According to HISS, Ga4Se3S (Cm) (remark: doubtful: it includes the strain energy of another functional's geometry) has an energy relative to the composition-weighted average of GaSe and GaS in their R3m forms of 5.851 meV/atom.